Formula & System & Theory & Remark & Result \\
\hline
β-carborundum & $\mathrm{Mo_{Si}}$, 3C polytype, charge +1, spin 1/2, about D2d symmetry, nucleus: C with 3 Si at 1.89 to 1.91 Å and 1 Mo at 1.98 Å, 1.98 Å from the atom with the most spin, mean of 4 alike & r2SCAN on HSE06 geometries & in a test radical the isotropic part was over 25% off the all-electron value & A$_{iso}$(¹³C) -11.2 MHz; anisotropic ¹³C HFC A$_{aniso}$ (A∥ = A$_{iso}$ + 2A_aniso) 1.77 MHz \\
gas-phase insertion TaH3Cp2 + SiHCl → TaH2(SiH2Cl)Cp2 & - & r2SCAN-D4//ωB97X-D3(BJ) & the same calculation in ωB97M-V missed its lab check on transition metals' reaction enthalpies & Δ$_r$H(298 K) -271.8 kJ/mol \\